Calculated properties

compound	symmetry	case	theory	remark	result	experiment
trigonal Ga₄Mn₁₂Ba₄K₃As₁₆	P3̄m1	-	r2SCAN	-	largest atomic moment 4.05 μB; magnetisation 0.00 T; size of the spin polarisation at Fermi level 0.00 %; lead of parallel spins over the best other order -218 meV per magnetic atom	-
orthorhombic cesium copper molybdenum oxide Cs₂Cu₂Mo₃O₁₂	P2₁2₁2₁	-	r²SCAN+U	-	bulk modulus 33 GPa	-
orthorhombic vanadium nickel boride V₄NiB₄	Immm	-	PBEsol	-	shear modulus 198 GPa; Young's modulus 480 GPa	-
tetragonal cesium lead germanide Cs₂PbGe(101) surface	I4₁/a	-	r2SCAN	-	surface energy 0.21 J/m²	-
rhombohedral nickel titanium oxide NiTiO₃	R3c	-	r²SCAN+U	-	computed least direct gap 3.11 eV	-
tetragonal lanthanum copper silicide La₂Cu₃Si₅	P4mm	-	PBEsol	-	magnetic moment 0.00 μB per atom	-
cubic lutetium zinc sulfide Lu₂ZnS₄	Fd3̄m	-	HSE06	-	computed band gap 1.65 eV	Lu2ZnS4 (olivine type, Pnma): band gap = 3.7 eV
monoclinic strontium manganese oxide Sr₇Mn₄O₁₅	P2₁/c	-	r²SCAN+U	-	computed least direct gap 2.70 eV	-
CdZnSb2	P21/c	temperature: 600, bands: hse06, carriers: holes, doping: 19	phonons at Γ and the response to a field (r²SCAN)	-	static permittivity, as AMSET was given it 29.6; polar phonon's effective energy 11 meV	-
cubic copper sulfide Cu₂S(210) surface	Pn3̄m	-	r²SCAN+rVV10	-	surface energy 0.31 J/m²	-
monoclinic rubidium mercury aluminum selenide RbHgAlSe₃	P2₁/c	temperature: 300	r2SCAN	-	lattice thermal conductivity along c at 300 K by the Boltzmann equation in r2SCAN 0.55 W/(m K)	-
orthorhombic ZnPrCsSeS₂	Cmcm	-	r²SCAN+rVV10	4f moments left out	magnetic moment 0.00 μB per atom	-
trigonal Hg-Pb compound HgPb₂	P3̄m1	-	r2SCAN	-	formation energy 0.02 eV per atom	HgPb2 (phase not stated): formation enthalpy = 0.05 kcal/mol
tetragonal Mn-Ni-Al compound MnNiAl₂	P4/mmm	-	r2SCAN	-	mean linear thermal expansion at 300 K in the full quasi-harmonic approximation by r2SCAN 13.6 10⁻⁶/K; share of the positive part of the expansion at 300 K that modes with a negative Grüneisen parameter cancel, by r2SCAN 0.00 %	-
Ti2ReSi	Ama2	(113) surface	PBEsol	-	surface energy 2.44 J/m²	-
Nd7Cu8O16	I4/mmm	-	r2SCAN	-	width of the clear window above the lowest plasmon 0.00 eV; width of the hyperbolic range of photon energy 0.61 eV; chroma C* 6; lightness L* 42; redness a* -3; yellowness b* -6	-
PbSn3Se4	P21/m	temperature: 900, bands: hse06, doping: 19	Boltzmann transport with scattering in proportion to the density of states (r²SCAN's bands fitted to HSE06's, with spin-orbit coupling)	-	Seebeck coefficient with 10¹⁹ electrons per cm³ at 900 K, with scattering in proportion to the density of states -326 μV/K; Seebeck coefficient with 10¹⁹ holes per cm³ at 900 K, with scattering in proportion to the density of states 374 μV/K	-
WSI	F-43m	-	r2SCAN	-	magnetic moment 0.00 μB per atom	-
monoclinic ordered ZnTe₀.₅S₀.₅	Cm	-	r²SCAN+rVV10	-	density 5.15 g/cm³; energy above competing phases 48 meV/atom; cohesive energy 2.94 eV/atom	-
orthorhombic calcium titanium oxide Ca₃Ti₂O₇	Cmc2₁	-	r2SCAN	-	electronic permittivity 4.87; lowest optical vibration at Γ 109 cm⁻¹; highest vibration at Γ, with the longitudinal shift 805 cm⁻¹; mean frequency of the polar vibrations 149 cm⁻¹	-
orthorhombic PaO₂Br	Cmcm	-	DD-RSH-CAM with spin-orbit coupling	-	computed band gap 5.33 eV	-
monoclinic V₃O₂F₁₃	P2₁/m	element: O, hole: whole	r²SCAN, with a whole hole	-	first inflection of the O K edge with a whole hole 532.1 eV; first peak of the O K edge with a whole hole 532.5 eV; cross-section at the first peak of the O K edge with a whole hole 3.881 Mb; tallest peak of the O K edge with a whole hole 532.5 eV	-
monoclinic bismuth sulfide Bi₂S₃	P2₁/m	-	r²SCAN+D4	-	density 6.02 g/cm³; energy above competing phases 34 meV/atom	Bi2S3 (Pnma): density = 6.82 g/cm³
PdAgAu2	P4/mmm	(221) surface	r2SCAN	-	work function 4.88 eV	-